DFT results

4-layer stack of BN in Ab Ca Ac Ca stacking, stacking order: bottom → top, anions: uppercase by rev-vdW-DF2 with spin-orbit coupling (remark: not checked against measurements) => share of the conduction band minimum on layer 1 from the bottom 13 %, share of the conduction band minimum on layer 2 from the bottom 34 %, share of the conduction band minimum on layer 3 from the bottom 40 %, share of the conduction band minimum on layer 4 from the bottom 13 %
4-layer stack of H-MoTe2 in AbA CaC AcA CbC stacking, stacking order: bottom → top, anions: uppercase by rev-vdW-DF2 with spin-orbit coupling (remark: not checked against measurements) => share of the conduction band minimum on layer 1 from the bottom 10 %, share of the conduction band minimum on layer 2 from the bottom 40 %, share of the conduction band minimum on layer 3 from the bottom 40 %, share of the conduction band minimum on layer 4 from the bottom 10 %
AbA/CaC/BcB/CbC-stacked 4-layer MoS2, stacking order: bottom → top, anions: uppercase by r2SCAN+rVV10 (remark: not checked against measurements) => share of the conduction band minimum on layer 1 from the bottom 0.00 %, share of the conduction band minimum on layer 2 from the bottom 0.00 %, share of the conduction band minimum on layer 3 from the bottom 100 %, share of the conduction band minimum on layer 4 from the bottom 0.00 %
4-layer MoSe2 slab with an AbA-CaC-AcA-CbC stacking sequence, stacking order: bottom → top, anions: uppercase by HSE06 on r2SCAN+rVV10 geometries (remark: not checked against measurements) => share of the conduction band minimum on layer 1 from the bottom 11 %, share of the conduction band minimum on layer 2 from the bottom 39 %, share of the conduction band minimum on layer 3 from the bottom 39 %, share of the conduction band minimum on layer 4 from the bottom 11 %
a 4-layer stack of InSe in AbbA CaaC AccA CbbC stacking, sites lettered from the bottom, anions in capitals by HSE06 on r2SCAN+rVV10 geometries (remark: not checked against measurements) => share of the conduction band minimum on layer 1 from the bottom 20 %, share of the conduction band minimum on layer 2 from the bottom 30 %, share of the conduction band minimum on layer 3 from the bottom 30 %, share of the conduction band minimum on layer 4 from the bottom 20 %
film of 4 WSe2 monolayers stacked AbA, BcB, CaC, AcA from bottom to top, stacking order: bottom → top, anions: uppercase by r2SCAN+rVV10 (remark: not checked against measurements) => share of the conduction band minimum on layer 1 from the bottom 24 %, share of the conduction band minimum on layer 2 from the bottom 38 %, share of the conduction band minimum on layer 3 from the bottom 27 %, share of the conduction band minimum on layer 4 from the bottom 11 %
a 4-layer stack of WS2 in AbA CaC AcA CaC stacking, sites lettered from the bottom, anions in capitals by r2SCAN+rVV10 (remark: not checked against measurements) => share of the conduction band minimum on layer 1 from the bottom 8 %, share of the conduction band minimum on layer 2 from the bottom 33 %, share of the conduction band minimum on layer 3 from the bottom 42 %, share of the conduction band minimum on layer 4 from the bottom 18 %